Simulation summary

r2SCAN predicts that Zr₆Rh₅Ir [Immm, no. 71] has a wavelength (dip in reflectance) of 490 nm and a reflectance (dip in reflectance) of 36 %.
r2SCAN predicts that ZrCuAgZn [F4̄3m, no. 216] has a wavelength (dip in reflectance) of 540 nm and a reflectance (dip in reflectance) of 41 %.
r2SCAN predicts that RhGeSb [P2₁/c, no. 14] has a wavelength (dip in reflectance) of 660 nm and a reflectance (dip in reflectance) of 41 %.
r2SCAN gives Sc₆AlSb₂ [P6̄2m, no. 189] a wavelength (dip in reflectance) of 480 nm and a reflectance (dip in reflectance) of 36 %.
r2SCAN gives ScPd₃Ga₂ [P6₃/mmc, no. 194] a wavelength (dip in reflectance) of 570 nm and a reflectance (dip in reflectance) of 35 %.
r2SCAN gives Y₅AgZn₄ [P4/mmm, no. 123] a wavelength (dip in reflectance) of 400 nm and a reflectance (dip in reflectance) of 43 %.
r2SCAN gives Y₂AuZn [P4/mmm, no. 123] a wavelength (dip in reflectance) of 410 nm and a reflectance (dip in reflectance) of 41 %.
r2SCAN+rVV10 gives Au₃SnBi₂ [Cmcm, no. 63] a wavelength (dip in reflectance) of 420 nm and a reflectance (dip in reflectance) of 60 %.
r2SCAN gives RhIrO₄ [Cmmm, no. 65] a wavelength (dip in reflectance) of 540 nm and a reflectance (dip in reflectance) of 21 %.
r2SCAN+rVV10 predicts that BaLa₄Te₅ [C2/m, no. 12] has a wavelength (dip in reflectance) of 510 nm and a reflectance (dip in reflectance) of 10 %.
r2SCAN predicts that Sc₅Pd₄Sn [P4/mmm, no. 123] has a wavelength (dip in reflectance) of 430 nm and a reflectance (dip in reflectance) of 32 %.
r2SCAN+rVV10 predicts that LaYC [Pmmn, no. 59] has a wavelength (dip in reflectance) of 740 nm and a reflectance (dip in reflectance) of 39 %.
r2SCAN gives La₃Y₂Rh₂ [C2/m, no. 12] a wavelength (dip in reflectance) of 480 nm and a reflectance (dip in reflectance) of 47 %.
r2SCAN gives Ru₅Al₄Sn [P4/mmm, no. 123] a wavelength (dip in reflectance) of 630 nm and a reflectance (dip in reflectance) of 27 %.
r2SCAN gives TaRuAu [I4mm, no. 107] a wavelength (dip in reflectance) of 740 nm and a reflectance (dip in reflectance) of 48 %.
r2SCAN gives Mg₂AgGa₃ [Fmmm, no. 69] a wavelength (dip in reflectance) of 500 nm and a reflectance (dip in reflectance) of 68 %.
r2SCAN gives TaBe₃ [R3̄m, no. 166] a wavelength (dip in reflectance) of 430 nm and a reflectance (dip in reflectance) of 46 %.
r2SCAN gives GdMn2Ge2 [I4/mmm] a wavelength (dip in reflectance) of 400 nm and a reflectance (dip in reflectance) of 44 %.
r2SCAN gives Mg₂Al₃B₁₀ [P6/mmm, no. 191] a wavelength (dip in reflectance) of 390 nm and a reflectance (dip in reflectance) of 16 %.
r2SCAN predicts that HfCu6Al6 [Immm] has a wavelength (dip in reflectance) of 410 nm and a reflectance (dip in reflectance) of 53 %.
r2SCAN gives Sc₅Pt₂Sb [I4/mcm, no. 140] a wavelength (dip in reflectance) of 510 nm and a reflectance (dip in reflectance) of 35 %.
r2SCAN gives YSc₃ [P6₃/mmc, no. 194] a wavelength (dip in reflectance) of 720 nm and a reflectance (dip in reflectance) of 50 %.
r2SCAN predicts that Pd₄CuInP [P4/mmm, no. 123] has a wavelength (dip in reflectance) of 620 nm and a reflectance (dip in reflectance) of 55 %.
r2SCAN predicts that Ir₂CuInB [P4/mmm, no. 123] has a wavelength (dip in reflectance) of 440 nm and a reflectance (dip in reflectance) of 38 %.